tetragonal In2ZnGeN4 in P-42m | r²SCAN+rVV10 | cell volume per atom: 13.2 Å³/atom
trigonal Al2Mn3Te6 in P-31c | DFT (r2SCAN) | cell volume per atom: 28.6 Å³/atom